Computed values

We ran r2SCAN meta-GGA on Mg4VO5 (space group Immm) and found that its compression modulus is 172 GPa.

When BaMgPt2Ag2 (space group Cmmm) is calculated with r2SCAN meta-GGA, the compression modulus is 81 GPa.